DFT results

| formula | symmetry | case | functional | remark | result |
|---|---|---|---|---|---|
| decomposition of chemisorbed or physisorbed Ti(NH3)I3 to surface-bound Ti(NH2)I3 and H on N/Ti-terminated TiN(100) | - | - | RPBE//rev-vdW-DF2 | this method puts whole depositions too far uphill | reaction energy relative to isolated adsorbed species, without coadsorbate interactions -0.47 eV |
| amorphous In-Ga-Zn oxide (In:Ga:Zn = 1:2:1) | - | O atom (bonded to 2 Ga and 1 Zn at 1.91 to 1.92 Å), defect-free, quenched sample 1 | HSE06 on r2SCAN geometries | such values missed their lab check; a learned potential made the glass | nuclear quadrupole coupling constant C_Q of ¹⁷O 3.13 MHz |
| an isolated pair of neutral Ga and Xe atoms | - | lowest electronic state found, spin-unrestricted | scalar-relativistic r2SCAN | - | twice the total spin projection (2S_z) at 2.2 Å 1; twice the total spin projection (2S_z) at 2.4 Å 1; twice the total spin projection (2S_z) at 2.6 Å 1; twice the total spin projection (2S_z) at 2.8 Å 1; twice the total spin projection (2S_z) at 3 Å 1; twice the total spin projection (2S_z) at 3.25 Å 1 |
| oxygen vacancy in amorphous In–Ga–Zn–O (In:Ga:Zn = 2:1:3) | - | - | DD-PBE0 | a learned potential made the glass; not checked against measurements; some of its traps are shallow in r2SCAN, and may ionise in a larger cell | σ[ε(+2/0)] over samples, each charge at its lowest-energy site 0.17 eV |
| amorphous In-Ga-Zn-O (In:Ga:Zn = 3:1:2) | - | Ga atom (neighbours O at 1.80, 1.81 and 1.84 Å; nearest metal Zn at 3.02 Å; 2.02 Å from the defect) at an O vacancy (charge +1; the missing O was bonded to 1 In, 1 Ga and 2 Zn; nearest metals Ga at 2.0 Å, Zn at 2.1 Å, Zn at 2.3 Å, In at 2.6 Å and Ga at 3.3 Å) | HSE06 on r2SCAN geometries | a learned potential made the glass; this form is never the stable one in HSE06 | spin-up minus spin-down s-electron count in the atomic PAW sphere 0.029 electrons; p-orbital spin population in the atom's PAW sphere 0.048 electrons; d spin density integrated over the atom's PAW sphere 0.012 electrons |
| cubic BAs | F-43m | F interstitial, q = -1, defect density 1×10²⁰ cm⁻³, RTA at 300 K, without phonon-carrier scattering | HSE06 (partly with r2SCAN force constants) + T-matrix and Boltzmann transport | the same calculation in r2SCAN missed its lab check on dopants that give free carriers | upper cutoff frequency for 50% of the cumulative phonon thermal conductivity 4.7 THz; phonon mean free path at 50% cumulative thermal conductivity 280 nm |
| ion-pair production in the gas phase (e + IrO4 → IrO3⁺ + O⁻ + e) | - | - | CCSD(T)//ωB97X-D3(BJ) | not checked against measurements; some of this molecule's thresholds have a large triples correction | reaction threshold energy from thermochemistry at 0 K 11.37 eV |
| amorphous SiO2 with 4.1 OH per nm² | - | reaction O-H* + AlMe3 → O-AlMe2* + CH4 (AlMe3 = trimethylaluminium) at a full inhibitor layer of bis(dimethylamino)dimethylsilane (bound by SiMe2(NMe2)2 + H* → SiC4H12N* + C2H7N; 2.1 per nm²), less one molecule per cell,, 1.45 nm² cell, gas at 10 Pa | transition-state theory on ωB97M-V//r2SCAN+rVV10 | not checked against measurements; one patch of a glass that a learned potential made; the reference layer relaxed to a lower form; the slab has a lower form; with estimated vibrations | Arrhenius activation energy referenced to the adsorbed state at 250 °C 0.86 eV; lg(k/s⁻¹) for the reaction starting from the adsorbed state, 250 °C 4.8; log10 of the rate constant of the reverse reaction in s⁻¹ at 250 °C -5.3; E_a for desorption of the gaseous product (Arrhenius, 250 °C) 0.09 eV; log10[k_des(product) (s⁻¹)] at 250 °C 12.0; log10 γ (γ = reaction probability per collision) at 250 °C -2.1 |
| an O vacancy in a stack of monoclinic HfO2(010) between TiN(001) electrodes | - | 6.5 Å from the electrode's outer plane at interface 1, in the monoclinic HfO2, at a site bonded to 3 Hf, 9.4×10¹³ per cm² | r2SCAN | one site in one model; not checked against measurements | E_f(E_F,electrode) relative to molecular O2 6.58 eV; scavenging reaction energy, this site's O to an inner N site of the electrode with the N pushed interface-ward or into the interface, negative if favorable 6.67 eV; oxygen scavenging energy of this site, with the O filling an existing N vacancy of the electrode (negative = favorable) 2.01 eV; ΔE_seg of O from this site to the nearer interface (negative = favourable) 0.46 eV |
| polar orthorhombic (Pca21) ZrO2 with Er on 6.25% of the cation sites and compensating vacancies on 1.56% of the O sites | - | (001) film at +2% biaxial strain, one quasi-random Zr30Er2O63 cell | HSE06 on r2SCAN+rVV10 geometries | not checked against measurements; 4f levels left out | calculated band gap (counting any defect levels) 4.82 eV |
| gas-phase dissociative ionization e⁻ + Ge(vinyl)3 → Ge(vinyl)2⁺ + C2H3 + 2 e⁻ | - | - | r2SCAN-D4//ωB97X-D3(BJ) | not checked against measurements | reaction threshold energy from thermochemistry at 0 K 10.02 eV |
| 2H-MoS2 | P63/mmc | Ga on Mo's site | r2SCAN+rVV10 with HSE06 band edges | this method missed its lab check | (0/−) charge transition level above the VBM 0.48 eV; (0/−) charge transition level below the CBM 1.00 eV |